a freestanding ZrO2 membrane with (001) faces and 6 cation layers, derived from the polar oIII polymorph (Pca2_1) (polar axis c, with 1 × (O²⁻ added on the positive face and O²⁻ taken off on the negative face) per 27 Å² cell, faces named by its polarization as cut) was studied in LDA on r2SCAN+rVV10 geometries (remark: not checked against measurements), where its parent bulk phase energy with the monoclinic (P21/c) bulk set to zero equals 40.1 meV per cation.
Within PBEsol on r2SCAN+rVV10 geometries, a freestanding HfO2 membrane with (112) faces and 8 cation layers, derived from the tetragonal P42/nmc polymorph (indexed on a 3.6 × 3.6 × 5.2 Å cell, with 5 H2O taken up on each face per 36 Å² cell) (remark: not checked against measurements) is found to have a parent bulk phase energy with the monoclinic (P21/c) bulk set to zero of 134.8 meV per cation.